Calculated properties

| Crystal | Space group | System | Method | Result | experiment |
|---|---|---|---|---|---|
| monoclinic PdCoSi2 | P2_1/m | - | PBE | density 6.888 g/cm³; mean distance to the nearest neighbour 2.328 Å; lattice constant a 5.413 Å; lattice constant b 3.292 Å; lattice constant c 5.996 Å; β of the conventional cell 90.94 ° | - |
| monoclinic Hg6Sn2Se5Te3 | Pm | - | rVV10 | density 8.357 g/cm³; mean distance to the nearest neighbour 2.909 Å; lattice constant a 8.595 Å; lattice constant b 4.284 Å; lattice constant c 11.97 Å; β of the conventional cell 90.17 ° | - |
| tetragonal Cu2NBr | P-4m2 | - | PBE | density 5.482 g/cm³; mean distance to the nearest neighbour 2.108 Å; lattice constant a 3.331 Å; lattice constant c 6.033 Å; mean distance from the Br site to its 4 nearest neighbours 2.628 Å | - |
| wurtzite MgO | P63mc | - | PBEsol | density 2.820 g/cm³; mean distance to the nearest neighbour 1.976 Å; lattice constant a 3.303 Å; lattice constant c 5.025 Å; shortest distance from Mg to another atom 1.976 Å | MgO (periclase, cubic, Fm-3m): density 3.6 g/cm³ |
| tetragonal ZrTi2PbS6 | P4/mmm | - | PBE | density 4.804 g/cm³; mean distance to the nearest neighbour 2.540 Å; lattice constant a 4.499 Å; lattice constant c 10.02 Å; mean distance from the Zr site to its 12 nearest neighbours 2.986 Å | - |
| zinc-blende AlP | F-43m | -0.5% biaxial strain in the (110) plane | PBEsol | density 2.366 g/cm³; mean distance to the nearest neighbour 2.361 Å; shortest distance from P to its first shell of neighbours 2.361 Å; longest distance from P to its first shell of neighbours 2.366 Å; strain normal to the (110) plane 0.338 % | unstrained AlP (cubic, F-43m): density 2.4 g/cm³ (300 K) |
| tetragonal K2SiBrI5 | I4mm | - | PBEsol | density 4.131 g/cm³; mean distance to the nearest neighbour 2.861 Å; lattice constant a 7.873 Å; lattice constant c 10.64 Å; mean distance from the K site to its 12 nearest neighbours 3.882 Å | - |
| hexagonal AlInO3 | P6_3/mmc | - | PBE | density 5.601 g/cm³; mean distance to the nearest neighbour 1.961 Å; lattice constant a 3.287 Å; lattice constant c 12.03 Å; mean distance from the O site to its first shell of neighbours 2.061 Å | - |
| LaScAl2O6 | R32 | - | PBEsol | density 5.436 g/cm³; mean distance to the nearest neighbour 1.958 Å; lattice constant a 5.247 Å; lattice constant c 12.83 Å; mean distance from the Sc site to its 3 nearest neighbours 2.097 Å | - |
| monoclinic Hf2SiN4 | Cc | - | PBE | density 8.775 g/cm³; mean distance to the nearest neighbour 1.890 Å; lattice constant a 6.747 Å; lattice constant b 10.50 Å; lattice constant c 5.769 Å; β of the conventional cell 125.2 ° | - |
| tetragonal SnBe2LiGe | P4/nmm | - | PBE | density 4.366 g/cm³; mean distance to the nearest neighbour 2.539 Å; lattice constant a 3.882 Å; lattice constant c 10.92 Å; mean distance from the Sn site to its 5 nearest neighbours 2.507 Å | - |
| monoclinic Ga4ScYN6 | Cm | - | PBE | density 5.245 g/cm³; mean distance to the nearest neighbour 2.004 Å; lattice constant a 5.861 Å; lattice constant b 10.18 Å; lattice constant c 5.272 Å; β of the conventional cell 90.14 ° | - |
| trigonal TaMoSe2Te2 | P3m1 | - | r2SCAN+D3(BJ) | density 8.056 g/cm³; mean distance to the nearest neighbour 2.630 Å; lattice constant a 3.494 Å; lattice constant c 13.45 Å; mean distance from the Ta site to its 6 nearest neighbours 2.679 Å | - |
| SrCaZr2O6 | P4/mmm | - | PBEsol | density 4.832 g/cm³; mean distance to the nearest neighbour 2.224 Å; lattice constant a 4.117 Å; lattice constant c 8.233 Å; mean distance from the Zr site to its 6 nearest neighbours 2.059 Å | - |
| Sn3ReS6Se2 | P3m1 | - | PBE+D3(BJ) | density 5.822 g/cm³; mean distance to the nearest neighbour 2.581 Å; lattice constant a 3.527 Å; lattice constant c 23.63 Å; mean distance from the Sn site to its 6 nearest neighbours 2.622 Å | - |
| trigonal SbGa2As3 | P3m1 | - | r2SCAN | density 5.064 g/cm³; mean distance to the nearest neighbour 2.500 Å; lattice constant a 3.997 Å; lattice constant c 11.52 Å; mean distance from the Sb site to its 4 nearest neighbours 2.897 Å | - |